Calculated properties

When Pb2Sn2S3Se in R-3m (-4.5% uniaxial strain along [0001]) is calculated with optPBE-vdW, the lowest zone-centre optic mode frequency (negative when imaginary) is -40.52 cm⁻¹.

We ran PBEsol on Be4OSe3 in P-43m, no. 215 (-1% uniaxial strain along [110]) and found that its elastic strain energy is 0.769 meV per atom and its applied uniaxial stress (σ > 0 for tension) is -1.738 GPa.

We ran PBEsol+SOC on MgFeF6 in R-3 (+2.4% biaxial strain in the (0001) plane) and found that its net magnetization is 0.50 Bohr magnetons per atom.

We ran HSE06 on CdIn4Sb4S in R3m (remark: doubtful: the gap is so narrow that the bands may be inverted) and found that its hole effective mass mh* harmonically averaged over directions is 0.062 m_e.

When CdCuAg4 in C2/m is calculated with HISS, the average volume per atom is 17.3 Å^3/atom.

When Ga2GeSe in I-42d (at 6 GPa) is calculated with HSE06 (remark: without LO-TO splitting), the highest phonon wavenumber at q = 0 (without LO–TO splitting) is 324 cm⁻¹.

When AlO6PbSrTa in F-43m, no. 216 is calculated with LDA (remark: doubtful: it includes the strain energy of another functional's geometry), the Sr2AlTaO6–Pb2AlTaO6 mixing energy (Fm-3m endmembers as reference) is 0.163 meV per atom.

We ran r²SCAN on AlGePt in F-43m, no. 216 and found that its DOS near EF (about ±0.2 eV) is 0.347 states/eV per atom and its average Fermi velocity is 8.944 10⁵ m/s.

When HfPdCuIn in F-43m is calculated with WC, the E_f is -0.48 eV per atom.

When Cu3GaNiZr in R3m, no. 160 is calculated with LDA (remark: doubtful: it includes the strain energy of another functional's geometry), the ZrNi4Ga–ZrCu4Ga mixing energy (F-43m endmembers as reference) is -40.18 meV per atom.

When GeI4Si3Te4 in P1, no. 1 (-0.75% biaxial strain in the (010) plane) is calculated with HSE06+D3(BJ), the calculated energy band gap is 1.36 eV.

We ran LDA on AgF6I in Fm-3m, no. 225 and found that its average volume per atom is 20.1 Å^3/atom.